DFT results

DD-PBE0 on HSE06 geometries gives N on O's site next to a vacancy of O in monoclinic HfO2 in P21/c (charge 0, spin 1/2, on the O site with 4 Hf at a mean 2.20 Å and the O site with 3 Hf at a mean 2.08 Å, about C1 symmetry, nucleus: Hf with 7 O at 2.05 to 2.25 Å, 3.37 Å from the atom with the most spin) a Voronoi spin population of the atom of 0.005 electrons. r2SCAN gives an O atom (bonded to 1 Ga and 2 Zn at 1.89 to 1.97 Å) in amorphous In-Ga-Zn oxide (In:Ga:Zn = 4:2:3) (defect-free, quenched sample 3) (remark: such values missed their lab check; a learned potential made the glass; the sign means little, as η is near 1) a ¹⁷O quadrupole coupling C_Q (eQV_zz/h) of 3.19 MHz and a quadrupolar asymmetry parameter η_Q of 0.92. PBE0-D3(BJ) on r2SCAN+rVV10 geometries predicts that the reaction Si-O + HCl → Si-Cl + H-O of one molecule with one Si-O bond in vitreous SiO2 (scissile bond of 1.63 Å chosen to give a low-energy product, attacked Si center 4-fold coordinated by O, departing O 2-fold by Si with a bond angle of 143°) (remark: the same calculation in r2SCAN+rVV10 missed its lab check on reaction energies; a learned potential made the glass) has a reaction energy relative to the gas-phase molecule and the pristine glass (negative = exothermic) of -0.45 eV. r2SCAN gives tetragonal BaNi2P4 a unit cell dimension a of 6.532 Å and a c of 5.755 Å. unimolecular rate theory on r2SCAN-D4//PBE0-D3(BJ) predicts that gaseous MoH2(EtCp)2 (10 Pa in 100 Pa of N2) (remark: the same calculation in ωB97M-V missed its lab check on main-group rates; the fastest channel needs a change of spin, so may be far slower) has a log10 of an upper bound on the summed rates of all one-step unimolecular decomposition channels in s⁻¹ at 100 °C of 1.9, a log10 of an upper bound on the summed rates of all one-step unimolecular decomposition channels in s⁻¹ at 200 °C of 5.2, a log10 of an upper bound on the summed rates of all one-step unimolecular decomposition channels in s⁻¹ at 300 °C of 6.6 and a log10 of an upper bound on the summed rates of all one-step unimolecular decomposition channels in s⁻¹ at 400 °C of 6.8. r2SCAN ΔSCF on r2SCAN+rVV10 geometries gives a C atom (bonded to O and Co, and to Ni of the surface; one of 2 alike) of intact adsorbed CoCp(CO)2 on bare NiAl (110) substrate (surface coverage 1.08 nm⁻²) (remark: not checked against measurements) a C 1s core-level shift relative to C bonded to O and Co in gas-phase CoCp(CO)2, after adding the work function of the adsorbate-free surface of -2.29 eV, an initial-state part of the C 1s shift (relative to C bonded to O and Co in gaseous CoCp(CO)2, after adding the adsorbate-free surface's work function) of 0.78 eV and a final-state (screening) part of the C 1s shift (relative to C bonded to O and Co in gaseous CoCp(CO)2, after adding the adsorbate-free surface's work function) of -3.07 eV. PBEsol ΔSCF on r2SCAN geometries predicts that O replacing N in zincblende BN (charge -1, atom: O with 3 B at 1.53 to 1.54 Å, part of the defect) (remark: such values missed their lab check) has an O 1s binding energy minus that of oxygen substituting for nitrogen in charge state +1 of -2.12 eV. RPBE//rev-vdW-DF2 gives the dissociation of adsorbed AlHI into adsorbed AlH and I on the Al/Rh-terminated RhAl(110) surface (remark: this method puts whole depositions too far uphill; a bond is so stretched that an adsorbate may be little more than its pieces) a surface reaction energy ΔE, each adsorbate in its own cell of 0.18 eV. r2SCAN+rVV10 gives a shorted capacitor of wurtzite Al0.67Sc0.33N (0001) between N-ended WN(0001) electrodes (8 cation planes thick, ordered alloy with zigzag chains of the rarer cation, NiAs-type WN strained to fit the film, abrupt single-domain model, planes counted from the interface that the polarization points away from) (remark: not checked against measurements; an electrode reconstructed) a mean net Bader charge on the cations of cation layer 1 of 2.24 e, a mean net Bader charge on the cations of cation layer 2 of 2.23 e, a mean net Bader charge on the cations of cation layer 3 of 2.23 e, a mean net Bader charge on the cations of cation layer 4 of 2.23 e, a mean net Bader charge on the cations of cation layer 5 of 2.23 e and a mean net Bader charge on the cations of cation layer 6 of 2.23 e. ωB97X-D3(BJ) gives the vapor-phase abstraction reaction of GeH4 with chlorine atoms producing GeH3 and HCl a distance between the Ge and H atoms of the reacting bond in the first reactant of 1.53 Å, a Ge–H Mayer bond order in the first reactant (reacting bond) of 0.96 and an atomic charge of Ge in the first reactant from Hirshfeld population analysis of 0.24 e. B3LYP-D4/C-PCM predicts that the third intermediate in the aqueous cleavage of the Ge-O bond of GeCl3-OGeH3 (a cluster model of GeO2) by F⁻ (3 further explicit waters, etchant at 1 mol/L, associative path; at this point: adduct) has a Ge–O distance to the leaving group of 1.997 Å, a length of the new Ge-F bond of 1.840 Å and a ∠(new bond, bond to LG) of 84 degrees. r2SCAN+rVV10 predicts that wurtzite Al0.667Ga0.333N, 180° domain wall, (10-10) wall plane (IDB* zigzag inversion boundary, a single random decoration of 216 lattice sites) has an avg. Al bond length, mid-domain of 1.891 Å, an avg. Ga bond length, mid-domain of 1.942 Å, an avg. Al bond length, DW region of 1.885 Å and an avg. Ga bond length, DW region of 1.936 Å. DD-r2SCAN gives an interstitial Ge atom in diamond cubic Si in Fd-3m, No. 227 (net spin moment: 1 μB for charge +1, 0 μB for charge 0, metastable defect configuration for charge +1) (remark: one charge is never the lowest (negative U)) a ΔQ (+1/0) of 4.75 amu^½ Å and a largest single-atom relaxation between charge states +1 and 0 of 0.62 Å. PBEsol on r2SCAN geometries predicts that Ag on Ti's site in amorphous Ti42Si8N50 (mean over sites) (remark: not checked against measurements; a learned potential made the glass) has an energy of substitution with Ag and Ti chemical potentials taken from the bulk elements of 3.79 eV. RPBE//rev-vdW-DF2 predicts that the reaction MeCpH* → (MeCp)* + H* on Al/Sc-terminated Al3Sc(111) (MeCpH: 1-methylcyclopentadiene) (remark: not checked against measurements) has a surface reaction energy ΔE, each adsorbate in its own cell of -0.78 eV. HSE06-D3//r2SCAN+rVV10 predicts that TiCl4/Si0.5Ge0.5(100) with OH bonded to the dimer Si and H bonded to the dimer Ge, alternating from side to side along the row (coverage 0.82 × 10¹⁴ cm⁻², molecular state) (remark: not checked against measurements; one random arrangement of the alloy) has an adsorption energy (negative if bound) of -1.02 eV. r2SCAN+rVV10//rev-vdW-DF2 predicts that SiH3CH3/NiSi2(111) (Si-terminated) (remark: the same calculation in rev-vdW-DF2 missed its lab check on binding energies) has a harmonic Gibbs free energy of adsorption at 10 Pa and 200 °C of 0.77 eV, a harmonic Gibbs free energy of adsorption at 10 Pa and 300 °C of 0.98 eV and a harmonic Gibbs free energy of adsorption at 10 Pa and 400 °C of 1.18 eV. ωB97M-V/SMD//B3LYP-D4 gives Si–Si bond rupture in aqueous medium with F⁻ as the etching species (silicon represented by the cluster SiH(SiH3)(OH)–SiH3) (associative attack at 1 molar etchant, with 3 more water molecules included explicitly) (remark: this method missed its lab check; no saddle was found, so a constrained structure stands in for it) a second-transition-state electronic energy ΔE measured from the isolated reactants (Si–Si bond scission) of -13.5 kJ/mol. optB88-vdW//rev-vdW-DF2 gives the reaction AlH3Cl* + CoCl* → AlH2Cl* + CoHCl* on the Al/Co-terminated CoAl(110) surface (remark: the same calculation in rev-vdW-DF2 missed its lab check; the program warned about an electronic state) an E_act vs. separately adsorbed reactants of 1.43 eV. PBEsol + Landauer transport gives Mn at the coherent twin boundary of a Σ3 (111)[1-10] symmetric tilt bicrystal of fcc Rh (Rh-site substitution, solute areal density 5.33 nm⁻²) (remark: the same calculation in r2SCAN missed its lab check on pure metals' clean boundaries; what a magnetic solute adds depends strongly on the functional; may not be converged) a solute-induced increase in specific grain boundary resistance of 0.155 fΩ m², a resistance-area product of 0.233 fΩ m², a mean electron reflectance of 33.9 % and a conductance per area from the Landauer formula of 1.455 ×10¹⁵ S/m². r2SCAN+rVV10 predicts that a C atom (bonded to 2 H, C and Zn; one of 2 alike) of intact adsorbed ZnEt2 on bare Al(111) (coverage 0.91 per nm²) (remark: at best metastable, as a reacted form is lower) has a length of the shortest carbon–hydrogen bond of 1.09 Å, a maximum C–H bond length of 1.10 Å, an interatomic distance between bonded C atoms of 1.52 Å, a C-Zn bond distance of 2.01 Å and a height above the topmost non-hydrogen atom of the adsorbate-free surface of 3.2 Å. optB88-vdW//r2SCAN+rVV10 predicts that pyridine adsorbed on OH-covered Cu2O(100) (5.6 bridging OH per nm²), a model for native Cu oxide (in-plane cell area 1.43 nm²) (remark: not checked against measurements) has an adsorption energy of the intact molecule, negative when bound of -0.78 eV. transition-state theory on RPBE//r2SCAN+rVV10 predicts that the etch step (*N)2SiF2 + HF(g) → (*N)SiF3 + *NH (HF breaking the Si-N back bond; once the site has reacted with 1 HF) on amorphous Si3N4 substrate covered with NH2 at 4.3 per nm² and NH at 4.3 per nm² (Si site with initial bond lengths Si-F 1.59, 1.61 Å and Si-N 1.73, 1.75 Å, breaking the 1.73 Å bond, 1.16 nm² cell) (remark: r2SCAN+rVV10 missed its lab check on barriers; its edge-sharing tetrahedra may be unusually reactive; one patch of a glass that a learned potential made; one site of one small amorphous model; the surface is metastable, as it has a lower form) has a log10 of the reaction rate per free site in s⁻¹ from the gas phase at 1 Torr and 25 °C of -17.4, a log10 of the reaction rate per free site in s⁻¹ from the gas phase at 1 Torr and 250 °C of -8.9 and a log10 of the reaction rate per free site in s⁻¹ from the gas phase at 1 Torr and 600 °C of -4.3. RPBE ΔSCF on r2SCAN+rVV10 geometries gives an S atom (in C6H5S; bonded to C, and to 3 Mo of the surface) of reacted PhSH (split into C6H5S (on Mo) and H (on Mo)) on bare Mo(110) (coverage 0.89 per nm²) (remark: its lab check passed, but had no case like this; other products may be lower) a S 2p3/2 core-level binding energy relative to E_F (calibrated against one experimental peak) of 162.85 eV.